Computed values

Crystal & Symmetry & Case & Functional & Result \\
\hline
HfZr2S6 & P-3m1, #164 & (11-20) facet, slab thickness = 9.4 Å & PBE & ionization energy 5.17 eV \\
InGa2Al3As4P2 & P1, #1 & - & PBEsol & density 4.251 g/cm³; mean distance to the nearest neighbour 2.410 Å; lattice constant a 6.919 Å; lattice constant b 6.939 Å; lattice constant c 6.940 Å; mean distance from P to its 4 nearest neighbours 2.398 Å \\
Ta2NbC3 & P-3m1 & - & SevenNet-0 (machine-learned potential) & lowest optical phonon at the zone centre (negative if imaginary) 78.33 cm⁻¹ \\
C & Fd-3m & (110) surface, 8.8 Å film, hydrogen-capped & PBE & distance between the film's outermost nuclei other than H 7.531 Å; shortest distance between two atoms other than H 1.524 Å \\